Simulation summary

rutile rhenium dioxide; r2SCAN; mass density 11.18 g/cc; E_compound − E_competing phases 145 meV atom⁻¹; E_coh 5.91 eV/atom; DOS at the Fermi level 0.39 per eV per atom [experiment: ReO2 (orthorhombic, Pbcn): density = 11.4 g/cm³]
hexagonal Zr5In3Al (space group P63/mcm, no. 193); r2SCAN; volume per atom 22 A^3/atom
orthorhombic LiBaBi (space group Pnma, no. 62); r2SCAN+rVV10; volume per atom 32 A^3/atom
B2 ScAg (space group Pm-3m); PBE; B_0 82 GPa